Calculated properties

RPBE predicts that the Σ11 (113)[1-10] symmetric tilt grain boundary in fcc Ir (pulled along its normal at 0 K with the lateral lattice held, 22-site bicrystal 2.7 Å across at its narrowest with boundaries 13 Å apart) (remark: not checked against measurements) has a change in the ideal tensile strength from the perfect crystal's (that being pulled the same way in its smallest cell) of -25.8 %.
ωB97M-V//r2SCAN+rVV10 predicts that the etch step (*O)2SiF2 + HF(g) + H2O(g) → (*O)SiF3 + *OH + H2O(g) (HF breaking the Si-O back bond, with H2O as the proton's relay; once the site has reacted with 1 HF) on OH-covered SiO<sub>2</sub> (101) surface (α-cristobalite model) with 4.9 (Si-O)3Si-OH groups per nm² (1.63 nm² surface cell) (remark: r2SCAN+rVV10 missed its lab check on barriers; the saddle may be that of another motion) has an activation barrier (from the adsorbed state) of 0.74 eV, a transition-state energy (relative to the separated reactants) of -0.40 eV, a reverse barrier (from the adsorbed products) of 0.53 eV and an overall barrier (largest rise from any state to a later one, desorption included) of 0.81 eV.